* AsLa5Si2 (I4/mcm, no. 140): DFT-r2SCAN enthalpy of formation -0.9 eV/atom
* HfS2Se4Ta2 (Pm, no. 6): r²SCAN+rVV10 enthalpy of formation -1.1 eV/atom